Simulation summary

the transition state of the gas-phase ligand exchange Co(acac)2 + BCl3 → Co(acac)Cl + BCl2OC(CH3)(CHC(CH3)(O)) (quartet path, step 2 of 2; acac: acetylacetonate) was studied in ωB97X-D3(BJ), where its r(B–O) for the bond made in the reaction equals 1.37 Å and its Mayer bond order for the boron–oxygen bond established in the course of the reaction equals 1.26.
the first intermediate in the aqueous cleavage of the B-O bond of BF2-OSi(OH)3 (a cluster model of borosilicate glass) by H3PO4 with H3O⁺ (3 further explicit waters, etchant at 1 mol/L, its parts already together, associative path; at this point: adduct) was studied in B3LYP-D4/C-PCM, where its r(B–O_leaving) equals 1.428 Å.
the third transition state in the aqueous cleavage of the B-O bond of B(OH)2-OSi(OH)3 (a cluster model of borosilicate glass) by OH⁻ (2 further explicit waters, etchant at 1 mol/L, associative path; at this point: B-O breaks) was studied in B3LYP-D4/C-PCM, where its r(B–O_leaving) equals 2.155 Å and its imaginary frequency magnitude equals 184 cm⁻¹.
Within B3LYP-D4/C-PCM, the second transition state in the aqueous cleavage of the B-O bond of BF2-OSi(OH)3 (a cluster model of borosilicate glass) by HO2⁻ (keeping its O-O bond) (3 further explicit waters, etchant at 1 mol/L, associative path; at this point: H transfer) is found to have a r(B–O_leaving) of 1.499 Å and an imaginary frequency magnitude of 474 cm⁻¹.